| formula | system | functional | remark | (-1/-2) charge transition level above the VBM of 4H-SiC [eV] | (-2/-3) charge transition level above the VBM of 4H-SiC [eV] |
|---|---|---|---|---|---|
| Si vacancy near the interface of SiO2 on 4H-SiC(11-20) | in 4H-SiC, 6.8 Å from interface 2, site coordinated by 4 C | r2SCAN | one site in one model; the same calculation in HSE06 missed its lab check | 2.08 | 2.35 |